First-principles data

Compound & Symmetry & Theory & Result \\
\hline
Mo4Mn2Zn3C3 & C2/c & r²SCAN & n(C 2p) per atom summed over filled states 3.2; barycentre of the filled part of the C 2p band referenced to the Fermi energy -5.46 eV \\
Yb₂Ga & Pnma & r²SCAN & σ_abs/V for a small spherical nanoparticle in water at λ = 400–700 nm 19 μm²/μm³; σ_abs/V for a small spherical nanoparticle in water at λ = 700–1350 nm 5.8 μm²/μm³ \\